DFT results

FeNiPt6 (No. 123), (001)-plane biaxial strain: +2%; PBEsol+SOC; net magnetic moment 0.59 μB/atom
Ag3CuAl6 (P3m1); MACE-MPA-0 (machine-learned potential) (remark: without LO-TO splitting); highest zone-center phonon frequency 298 cm-1